Ba2SrCaTi4O12 [I4/mmm], -1% biaxial strain in the (110) plane; LDA; out-of-plane strain ε⊥ for the (110) orientation: 0.718 %
chalcopyrite silver aluminum selenide, (110) plane strained biaxially by +1.5%; PBE; out-of-plane strain ε⊥ for the (110) orientation: -1.325 %
sodium lanthanum hafnium oxide (NaLaHf2O6) [No. 121], (110) plane strained biaxially by +2%; r2SCAN; out-of-plane strain ε⊥ for the (110) orientation: -1.105 %
AuLi2AsTe4 [No. 111], (110) plane strained biaxially by -0.8%; PBEsol; out-of-plane strain ε⊥ for the (110) orientation: 0.958 %
ordered W0.5Mo0.5O3 [No. 129], (110) plane strained biaxially by -0.5%; PBEsol; out-of-plane strain ε⊥ for the (110) orientation: 0.115 %
intermetallic FePt2Ni [No. 123], (110) plane strained biaxially by +3%; PBEsol; out-of-plane strain ε⊥ for the (110) orientation: -1.870 %
epsilon-titanium hydride, (110) plane strained biaxially by -1%; PBEsol; out-of-plane strain ε⊥ for the (110) orientation: 1.431 %
Ga3P2Sb [I-4m2], -1.5% biaxial strain in the (110) plane; PBEsol; out-of-plane strain ε⊥ for the (110) orientation: 1.336 %
manganese gallium aluminum germanide (Mn2GaAlGe2) [No. 99], (110) plane strained biaxially by -1.6%; PBEsol; out-of-plane strain ε⊥ for the (110) orientation: 1.221 %
indium gallium phosphide (InGa2P3) [No. 119], (110) plane strained biaxially by +0.75%; PBEsol; out-of-plane strain ε⊥ for the (110) orientation: -0.741 %
Ta3Ga2 [P4/mbm], -2% biaxial strain in the (110) plane; PBE; out-of-plane strain ε⊥ for the (110) orientation: 1.593 %
α-pentatantalum trisilicide [No. 140], (110) plane strained biaxially by -0.5%; r2SCAN; out-of-plane strain ε⊥ for the (110) orientation: 0.349 %
GaSc4Al2N7 [I4mm], +2.25% biaxial strain in the (110) plane; PBE; out-of-plane strain ε⊥ for the (110) orientation: -1.460 %
HfSnSi2O8 [No. 119], (110) plane strained biaxially by +3%; PBE; out-of-plane strain ε⊥ for the (110) orientation: -3.451 %
HfZrSi2O8 [I-4m2], -2% biaxial strain in the (110) plane; PBEsol; out-of-plane strain ε⊥ for the (110) orientation: 2.393 %
ordered Hf0.5Zr0.5O2 [No. 115], (110) plane strained biaxially by -1.6%; PBEsol; out-of-plane strain ε⊥ for the (110) orientation: 0.653 %
LaSbTe [No. 129], (110) plane strained biaxially by +1.6%; PBE; out-of-plane strain ε⊥ for the (110) orientation: -0.574 %
ordered Zr0.75Ti0.25O2 [No. 121], (110) plane strained biaxially by +2%; PBEsol; out-of-plane strain ε⊥ for the (110) orientation: -2.574 %
chromium manganese zinc carbide (Cr3Mn3Zn2C2) [No. 115], (110) plane strained biaxially by -0.75%; PBE; out-of-plane strain ε⊥ for the (110) orientation: 0.705 %
GeSi5 [I-4m2], -1.5% biaxial strain in the (110) plane; PBEsol; out-of-plane strain ε⊥ for the (110) orientation: 1.184 %
ordered Ga0.5Al0.5P [No. 115], (110) plane strained biaxially by +1.2%; PBEsol; out-of-plane strain ε⊥ for the (110) orientation: -1.175 %
gamma-Nb4N3 [No. 139], (110) plane strained biaxially by +0.75%; PBE; out-of-plane strain ε⊥ for the (110) orientation: -0.564 %
Ga2AsBi [No. 115], (110) plane strained biaxially by -2.25%; PBE; out-of-plane strain ε⊥ for the (110) orientation: 2.000 %
intermetallic CaMnBi2 [No. 129], (110) plane strained biaxially by -1%; PBEsol; out-of-plane strain ε⊥ for the (110) orientation: 0.415 %
lithium nickel oxide (LiNiO2) [No. 123], (110) plane strained biaxially by -0.75%; PBE (remark: doubtful); out-of-plane strain ε⊥ for the (110) orientation: 0.703 %
strontium zirconium titanium oxide (Sr3ZrTi2O9) [No. 123], (110) plane strained biaxially by -1%; r2SCAN; out-of-plane strain ε⊥ for the (110) orientation: 0.659 %
tetragonal yttrium oxychloride [No. 129], (110) plane strained biaxially by +1.5%; PBE; out-of-plane strain ε⊥ for the (110) orientation: -0.835 %
intermetallic Co3Cu [No. 139], (110) plane strained biaxially by -0.8%; PBEsol; out-of-plane strain ε⊥ for the (110) orientation: 0.701 %
Ba2FeNbO6 [P4/mmm], -3% biaxial strain in the (110) plane; PBEsol (remark: not the ground state); out-of-plane strain ε⊥ for the (110) orientation: 1.914 %
CrTaO4 [I41md], +2.4% biaxial strain in the (110) plane; PBEsol; out-of-plane strain ε⊥ for the (110) orientation: -2.979 %
intermetallic MnFeNi6 [No. 123], (110) plane strained biaxially by -2.25%; PBEsol; out-of-plane strain ε⊥ for the (110) orientation: 1.678 %
intermetallic RuNiAl2 [No. 123], (110) plane strained biaxially by +1%; PBEsol; out-of-plane strain ε⊥ for the (110) orientation: -0.595 %